| Crystal | Symmetry | System | Theory | Remark | Result |
|---|---|---|---|---|---|
| Cu2MgSnSe4 | P-42m | electrons | r2SCAN + spin-orbit coupling | The undoped crystal's own electrons and holes change the coefficient by 10 μV/K or more up to 10¹⁹ per cm³ at 300 K, up to 10²⁰ at 600 K and up to 10²⁰ at 900 K, and the second set's often at heavier doping and lower temperature too. Those values, of which some even have their sign reversed, hang on the overlap, and on giving electrons and holes the same relaxation time. r2SCAN can close a real gap. HSE06 gives these bands a gap of 0.40 eV | (PF/τ)_max (300 K) 1.6 ×10¹⁰ W/(m K² s); (PF/τ)_max (600 K) 6.0 ×10¹⁰ W/(m K² s); (PF/τ)_max (900 K) 13 ×10¹⁰ W/(m K² s) |
| Pr2Ti2O5S2 | I4/mmm | holes | r2SCAN + spin-orbit coupling | The undoped crystal's own electrons and holes change the coefficient by 10 μV/K or more up to 10¹⁸ per cm³ at 900 K, and the second set's often at heavier doping and lower temperature too. Those values hang on the gap, and on giving electrons and holes the same relaxation time. r2SCAN usually makes a gap too narrow. In the DFT code and without spin-orbit coupling, HSE06 gives these bands a gap of 2.05 eV | (PF/τ)_max (600 K, abs(S) ≥ 100 μV/K) 14 ×10¹⁰ W/(m K² s) |